Computed values

zinc-blende GaP, Ge_Ga, charge state +1 / r2SCAN / off-center displacement of Ge 0.00 Å